Computed values

According to hybrid DFT (HSE06), an As dangling bond (backed by two Ga and one As) with O in place of the As near the interface of Al2O3 on As-terminated GaAs(001) (1.2 Å into GaAs from its As-terminated (001) underside, which forms interface 2 with Al₂O₃) (remark: one site in one model; the defect moves or rebonds away from this site; this method missed its lab check) has an A_iso(75As) of the atom with the highest spin population, q = +1 of 49.4 MHz.